DFT results

When Gd2InGe2 [P4/mbm, tetragonal] is calculated with r2SCAN, the ε_2 at 0.5 eV excluding the intraband (Drude) term is 30, the ε_2 at 0.75 eV excluding the intraband (Drude) term is 25, the ε_2 at 1 eV excluding the intraband (Drude) term is 30, the ε_2 at 1.25 eV excluding the intraband (Drude) term is 32, the ε_2 at 1.5 eV excluding the intraband (Drude) term is 30 and the ε_2 at 2 eV excluding the intraband (Drude) term is 19.

We ran r²SCAN+rVV10 on Li2ZnSnTe4 [Pc, monoclinic] and found that its mean atomic volume is 31.0 Å3/atom.

When V9O21(PO4) [I-4] is calculated with r2SCAN, the electron effective mass m* is 1.80 m_0.

When Fe4GaGe3 [R3, rhombohedral] is calculated with r2SCAN, the average net Bader charge per Fe atom is 0.15 e, the average net Bader charge per Ga atom is 0.13 e and the average net Bader charge per Ge atom is -0.24 e.